[DFT (LDA)] MnFeIrSn in Pmmm: density of states within about 0.2 eV of the Fermi energy = 0.816 states/eV per atom, average electron speed at the Fermi level = 2.624 10⁵ m/s, spin polarization ratio near the Fermi energy = 6.82 %, largest local magnetic moment (spin contribution) = 2.802 Bohr magnetons
[DFT-PBEsol] ordered Sc0.2In0.8N in I4/m: minimum optical phonon frequency ω_min at the Γ point (imaginary modes negative) = 137.7 1/cm
[DFT-r2SCAN] Hf2Ti2O in P4/mmm, +2% strain along [110], no Poisson relaxation: minimum optical phonon frequency ω_min at the Γ point (imaginary modes negative) = 131.2 1/cm
[DFT-PBEsol] Rb2AlF6 in P-3m1, at the lattice parameters of K2AlF6 (remark: without LO-TO splitting): highest phonon wavenumber at q = 0 (without LO–TO splitting) = 578 1/cm
[MACE-MPA-0+D3(BJ) (machine-learned potential)] Na2SnGeBr6 in R3: volume per atom = 30.6 A^3/atom
[r²SCAN+D4] Sr2Sb2O7 in Imma, -2.4% biaxial strain in the (001) plane, other dimensions held: average high-frequency dielectric constant = 3.622, orientationally averaged refractive index in the long-wavelength limit = 1.903
[DFT-PBEsol] Zr3Au6Fe2Co in C2/m, at the lattice parameters of Zr3Ir6Fe2Co (remark: without LO-TO splitting): highest phonon wavenumber at q = 0 (without LO–TO splitting) = 272 1/cm
[DFT-r2SCAN] scandium tantalate (ScTaO4) in Cmc2_1: volumetric mass density = 6.348 g/cm^3, average distance from each atom to its closest neighbor = 1.951 Å, a-axis lattice constant = 3.725 Å, lattice parameter b = 15.63 Å, cell length c = 5.211 Å, mean distance d_avg of the 9 nearest atoms from the Sc site = 2.490 Å
[MACE-MPA-0 (machine-learned potential)] SrAgSi3 in I4mm: elastic modulus C44 = 34.68 GPa, Poisson's ratio νH in the Hill approximation = 0.345, longitudinal acoustic velocity (polycrystalline average) = 4.560 km s⁻¹, polycrystalline shear wave velocity = 2.219 km s⁻¹, ΘD (elastic) = 273.9 K
[PET-OMat-S (machine-learned potential)] Cd3MgS3Se in R3m: minimum optical phonon frequency ω_min at the Γ point (imaginary modes negative) = 50.38 1/cm, lattice thermal conductivity at room temperature, averaged over x, y and z = 6.965 W/mK, lattice thermal conductivity perpendicular to the c axis at room temperature = 6.761 W/mK, c-axis component of the lattice thermal conductivity tensor at room temperature = 7.373 W/mK, average κL at room temperature (isotopically pure) = 7.152 W/mK
[DFT-r2SCAN] Ga4AlPAs4 in R3m: formation energy per atom = -0.50 eV per atom
[DFT-r2SCAN] LiTaN2 in R-3m: volumetric mass density = 8.607 g/cm^3, average distance from each atom to its closest neighbor = 2.142 Å, a-axis lattice constant = 3.085 Å, cell length c = 15.16 Å, mean distance d_avg of the 6 nearest atoms from the Li site = 2.279 Å
[DFT-PBEsol] RbK3SeSO6 in P3m1 (remark: doubtful: the cell is unstable against strain in DFT): elastic modulus C11 = 26.61 GPa, elastic modulus C12 = 43.66 GPa, elastic modulus C13 = 20.33 GPa, elastic modulus C33 = 33.91 GPa, elastic modulus C44 = -7.87 GPa
[Stillinger-Weber (force field)] Cd2ZnS2Te in P3m1: modulus of rigidity (Hill average) = 32.76 GPa, modulus of elasticity (Hill average) = 84.72 GPa, elastic modulus C11 = 120.9 GPa, elastic modulus C12 = 51.21 GPa, elastic modulus C13 = 40.37 GPa, elastic modulus C33 = 110.6 GPa
[DFT-r2SCAN] CaPdTe in F-43m: a-axis lattice constant = 6.652 Å, volumetric mass density = 6.185 g/cm^3, average distance from each atom to its closest neighbor = 2.880 Å
[AM05] ZnRu2B2 in P4/mbm: volume per atom = 10.1 A^3/atom
[r²SCAN0] Na2AsPS4 in P1, +2% strain along [001], no Poisson relaxation: calculated band gap = 3.20 eV
[DFT-PBEsol] Mg4HfGe3O12 in P-1 (remark: without LO-TO splitting): highest phonon wavenumber at q = 0 (without LO–TO splitting) = 787 1/cm
[DFT-r2SCAN] Ti2MoPd in P4/mmm: (ρλ)_ab = 10.46 10⁻¹⁶ Ω m², ρλ along the c-axis = 18.46 10⁻¹⁶ Ω m²
[PET-OMat-S (machine-learned potential)] Pb4CdSTe4 in R3m, +1.2% [11-20]/[1-100] shear strain: minimum optical phonon frequency ω_min at the Γ point (imaginary modes negative) = 18.36 1/cm
[SevenNet-l3i5+D3(BJ) (machine-learned potential)] ScAl2CNO in R-3m, +3% strain along [11-20], no Poisson relaxation: strain energy Es = 9.871 meV per atom, tension-positive uniaxial stress = 9.350 GPa
[DFT-r2SCAN] Sc3Sb2Se in Immm, ε_[100] = -1.2%, uniaxial (remark: without LO-TO splitting): highest phonon wavenumber at q = 0 (without LO–TO splitting) = 241 1/cm
[DFT-r2SCAN] Ca4SeSF4 in C2/m: average nearest-neighbor distance around S (CN = 6) = 2.850 Å, average nearest-neighbor distance around Se (CN = 6) = 2.882 Å
[AM05] ordered La3As1.5P0.5 in Cm: density of states within about 0.2 eV of the Fermi energy = 0.883 states/eV per atom